Simulation summary

## CoS2O6F2 (space group P-3), neutral F vacancy, 33-atom cell
CAM-B3LYP results
calculated HOMO-LUMO energy gap ΔE_HL: 5.856 eV
M_tot per cell: 8 Bohr magnetons
maximum site-projected spin moment: 2.705 Bohr magnetons

## delta′-SrSiO3 (space group P21/c), substitutional Ge on the Si site (site 1 of 2), 1 in 8
r2SCAN+rVV10 results
remark: doubtful: the cell isn't fully relaxed
calculated largest gap near E_F: 5.118 eV
calculated HOMO-LUMO energy gap ΔE_HL: 5.118 eV